Calculated properties

Crystal	Space group	Case	Theory	Volume [Å³/atom]
ordered PtIn1.5Al0.5	Cmmm	biaxial ε_∥ = -1.5%, (001) plane	PBEsol	20